DFT results

At the DFT (r2SCAN) level, ScFe8Al3 (P3m1) shows a closest Fe–Fe contact distance of 2.35 Å, a Fe–Al nearest-neighbor distance of 2.72 Å and a Sc–Fe nearest-neighbor distance of 2.84 Å.

At the DFT (r2SCAN) level, LiTl4F5 (I4/m) shows a Li–F nearest-neighbor distance of 1.95 Å and a Tl–F nearest-neighbor distance of 2.54 Å.

At the r²SCAN+rVV10 level, triclinic Cs(C2HO4)(C2H2O4)·2H2O (P-1) shows a H–O nearest-neighbor distance of 0.97 Å, a C–O nearest-neighbor distance of 1.22 Å and a Cs–O nearest-neighbor distance of 3.00 Å.

At the DFT (r2SCAN) level, Rb2Cd3ScF12 (R-3m) shows a Sc–F nearest-neighbor distance of 2.01 Å, a Cd–F nearest-neighbor distance of 2.15 Å and a Rb–F nearest-neighbor distance of 3.04 Å.